{"compound": "Rh2CoAl3", "space_group": "P4/mmm", "system": "neutral Al vacancy (14-fold site), 24-atom cell", "method": "DFT (PBEsol)", "D(E) averaged from about 0.4 eV below to about 0.4 eV above E_F [states/eV per atom]": 0.309, "total spin magnetic moment of the cell [μ_B]": 0.003, "maximum local spin moment [μ_B]": 0.000}
{"compound": "triclinic V2OF4", "space_group": "P-1, triclinic", "system": "neutral F-site vacancy (3-fold site), 28 atoms per supercell", "method": "HSE06 hybrid DFT", "mean radial displacement of the defect's first coordination shell (positive outward) [Å]": 0.096, "largest atomic shift in the host crystal [Å]": 0.450}